First-principles data

* Ti3PtC in Cmcm, face: (1 3 0), rich: C: r²SCAN minimum surface energy among (130) terminations at the C-rich end of the chemical potential range 2.00 J/m^2, work function of the energetically preferred (130) termination in the carbon-rich limit 4.20 eV